{"compound": "cubic indium(III) oxide", "system": "Mo substituting for In (MoIn), C2-symmetric In site, charge +3", "method": "HSE06", "interatomic separation r(Mo-O) for the 2 O atoms closest to Mo [Å]": 1.82, "Mo–O bond-stretching force constant (2 nearest O neighbours) [eV/Å²]": 16.8, "Mo–O distance (3rd to 4th nearest O atoms) [Å]": 1.84, "radial force constant per pair for the 3rd to 4th shortest Mo–O distances [eV/Å²]": 15.7, "5th to 6th shortest Mo–O interatomic distance [Å]": 2.19, "Mo–O stretching force constant for the 5th to 6th nearest O atoms [eV/Å²]": -0.2}
{"compound": "rutile SnO2", "space_group": "P42/mnm", "system": "Mo on Sn's site, charge +2", "method": "HSE06", "interatomic separation r(Mo-O) for the 4 O atoms closest to Mo [Å]": 1.90, "Mo–O bond-stretching force constant (4 nearest O neighbours) [eV/Å²]": 7.1, "5th to 6th shortest Mo–O interatomic distance [Å]": 1.94, "Mo–O stretching force constant for the 5th to 6th nearest O atoms [eV/Å²]": 4.1}
{"compound": "alpha-Al2O3", "space_group": "R-3c", "system": "Mo on Al's site, charge +3", "method": "r2SCAN", "interatomic separation r(Mo-O) for the 3 O atoms closest to Mo [Å]": 1.83, "Mo–O bond-stretching force constant (3 nearest O neighbours) [eV/Å²]": 20.6, "4th to 6th shortest Mo–O interatomic distance [Å]": 1.98, "Mo–O stretching force constant for the 4th to 6th nearest O atoms [eV/Å²]": 7.9}